First-principles data

Formula	System	Functional	Remark	Result
oxidised Co, modelled as wurtzite CoO(0001) with 5.7 nm⁻² bridging OH, against amorphous SiO2 with 4.1 nm⁻² OH	initial uptake of Hf(NO3)4 with no inhibitor, precursor at 10 Pa	transition-state theory on r²SCAN+rVV10 (no better than guessing on published processes)	this method missed its lab check on sticking probabilities; first steps on ideal surfaces, not a film's selectivity; one patch of a glass that a learned potential made; the slab has a lower form; this approach missed its lab check on selectivity; uptake on oxidised Co may be too high	decades of uptake selectivity, oxidised Co over SiO2, at 250 °C 2.6; decades of uptake selectivity, oxidised Co over SiO2, at 350 °C 3.2
m-HfO2(-111) with surface hydroxyls present as bridging OH (2.3 nm⁻²) and terminal OH (2.3 nm⁻²)	reaction Hf(NMe2)4 → Hf(NMe2)3* + NMe2* (Hf(NMe2)4 = tetrakis(dimethylamido)hafnium) at a full inhibitor layer of aniline (bound by aniline + OH* → C6H6N* + H2O; 4.6 per nm²), 1.31 nm² cell, gas at 10 Pa	transition-state theory on r²SCAN+rVV10	not checked against measurements; from a constrained structure, not a true saddle; the final products' energy is unknown; the inhibitors move aside, over an unknown barrier; with estimated vibrations	log10(net TOF / s⁻¹) at 150 °C, without competing reactions -145.9; log10(net TOF / s⁻¹) at 250 °C, without competing reactions -119.7; log10(net TOF / s⁻¹) at 350 °C, without competing reactions -101.9